Simulation summary

- lanthanum platinum boride LaPt2B (P6_222): DFT-r2SCAN minimum Pt–B interatomic distance 2.13 angstrom, minimum La–B interatomic distance 3.08 angstrom
- antiperovskite CFe3Sn: DFT-r2SCAN principal EFG component Vzz at the Fe site -7.19 ×10²¹ V/m², EFG asymmetry (Fe) 0.34, principal EFG component Vzz at the Sn site 3.40 ×10²¹ V/m², EFG asymmetry (Sn) 0.00, principal EFG component Vzz at the C site 0.21 ×10²¹ V/m², EFG asymmetry (C) 0.00